Calculated properties

[DFT-LDA] ordered Y2Se0.5S0.5Te2 (Imm2, orthorhombic): mean interatomic distance between sulfur and its 3 nearest neighbouring atoms = 2.519 angstrom
[PBE+D3(BJ)] ordered In0.75Ga0.25S (Pm, monoclinic): mean interatomic distance between sulfur and its 3 nearest neighbouring atoms = 2.488 angstrom
[rev-vdW-DF2] S5 Te1 W3 (Cm, monoclinic): mean interatomic distance between sulfur and its 3 nearest neighbouring atoms = 2.420 angstrom, mean interatomic distance between tellurium and its 3 nearest neighbouring atoms = 2.727 angstrom